a-InGaZnO (In:Ga:Zn = 1:4:1), Ga atom (neighbours O at 1.83, 1.84, 1.87 and 1.90 Å; nearest metal Ga at 2.87 Å; 2.75 Å from the defect) at interstitial H (charge +1; as a hydroxyl; nearest metals Ga at 2.5 Å, In at 2.7 Å, Ga at 2.8 Å, In at 3.1 Å and Ga at 3.2 Å) by HSE06 ΔSCF on r2SCAN geometries (remark: not checked against measurements; a learned potential made the glass; without the cell's charged background, about 0.2 eV higher per unit of positive charge) => core-level Ga 2p binding-energy shift (relative to its element's mean in the defect-free film) 0.14 eV
a-InGaZnO (In:Ga:Zn = 2:1:3), Ga atom (neighbours O at 1.82, 1.86, 1.87 and 1.88 Å; nearest metal Ga at 2.74 Å), defect-free, quenched sample 1 by r2SCAN ΔSCF (remark: not checked against measurements; a learned potential made the glass) => core-level Ga 2p binding-energy shift (relative to its element's mean in the defect-free film) 0.10 eV